r²SCAN gives Mg3Au2Ga3 [Cmcm] a real part of the dielectric function at 633 nm of -11 and a dielectric loss factor ε″ at 633 nm wavelength of 19. r²SCAN predicts that Ti₄TaCo [Cmmm, orthorhombic] has a mean Bader charge on titanium atoms of 0.43 e, a mean Bader charge on tantalum atoms of -0.40 e and a mean Bader charge on cobalt atoms of -1.32 e. r²SCAN gives BaCoRuP₂ [I4̄m2, tetragonal] a stiffness matrix element C11 of 215 GPa, a stiffness matrix element C12 of 74.0 GPa, a stiffness matrix element C13 of 55.8 GPa, a stiffness matrix element C33 of 134 GPa, a stiffness matrix element C44 of 43.7 GPa and a stiffness matrix element C66 of 104 GPa. r²SCAN predicts that Zr₂NiAs₂ [P6₃/mmc, hexagonal] has a Drude plasma frequency of 2.33 eV, an RMS Fermi velocity of 4.81 ×10⁵ m/s, an interconnect figure of merit ρλ of 45.9 ×10⁻¹⁶ Ω m², a lowest free-carrier plasma energy of 2.31 eV, a maximum plasma frequency of 2.36 eV and a resistivity scaling figure of merit ρλ for the best axis of 45.2 ×10⁻¹⁶ Ω m².